crystal  symmetry  system  functional  remark  result  experiment
Fe3Si4  C2/m  (010) surface, 3.6 Å thick layer  LDA+SOC  -  electronic density of states near the Fermi level (within about 0.2 eV) 0.979 states/eV per atom; largest single-site spin moment (m_max) 1.963 μB; maximum on-site orbital magnetic moment (absolute value) 0.074 μB  -
Mg3PtRu2Sn3  P-62m  (10-10) surface, 12.9 Å thick layer  DFT-HSE06  -  WF 4.10 eV  -
Fe3P4Ru  C2  -  DFT-r2SCAN  -  polycrystalline P-wave velocity 6.807 km s⁻¹; transverse elastic wave velocity in the polycrystal 3.378 km s⁻¹; Debye temperature ΘD from the average sound velocity 493.6 K  -
Cu2GeSe2Te  Imm2  (010) surface, 11.9 Å thick layer  mBEEF  doubtful: it includes the strain energy of another functional's geometry  surface energy γ 0.23 J m⁻²  -
AlNbTiW  F-43m  neutral titanium antisite on the tungsten site, supercell size: 32 atoms  DFT-PBEsol  -  electronic density of states near the Fermi level (within about 0.4 eV) 0.727 states/eV per atom  -
Fe5Si  P-3m1  (10-10) surface, 6.8 Å film  DFT-PBEsol  -  WF 4.35 eV  -
Ga4AsSb3  P-4m2  -  DFT-HSE06  -  calculated largest Eg near the Fermi energy 0.684 eV; calculated gap between the highest occupied and lowest unoccupied levels 0.684 eV  GaAs0.25Sb0.75 (alloy, F-43m): band gap 0.68 eV (polycrystal, 300 K, optical)
HgMgSe3TeZn2  P1  -  DFT-HSE06  -  heat of formation -0.79 eV per atom  -
Ba4Bi2S  C2/m  -  DFT-PBEsol  -  Debye temperature ΘD from the average sound velocity 152.9 K  -
CoSc  Pm-3m  (110) surface, 8.7 Å thick layer  DFT-r2SCAN  -  WF 4.08 eV  -
IrPd3Pt4  I4/mmm  -  DFT-r2SCAN  -  mean atomic volume 15.0 Å³/atom  -
CsC2N2I3  Pmmn  O substituting for N, 1 in 8  DFT-PBEsol  -  substitution energy -1.46 eV  -
GeRhZr  Pnma  (010) surface, 8.0 Å thick layer  DFT-r2SCAN  -  average nearest-neighbour interatomic distance 2.506 Å; z_max − z_min of the slab's atomic positions 6.723 Å; shortest interatomic distance d_min 2.387 Å  -
CrTi2Ge2  P4/mbm  -  TM  -  electronic density of states near the Fermi level (within about 0.4 eV) 0.562 states/eV per atom  -
Ag2AlInSc4  R-3m  neutral scandium monovacancy (next to 4 Ag, 1 Al, 3 In and 6 Sc), 32-atom supercell, elemental reference states  MACE-MPA-0 (machine-learned potential)  -  formation enthalpy 1.86 eV  -
Co2GeSiV  Cmcm  -  optB86b-vdW  -  electronic density of states near the Fermi level (within about 0.4 eV) 1.019 states/eV per atom; degree of spin polarisation around EF 17.91 %; largest single-site spin moment (m_max) 0.790 μB  -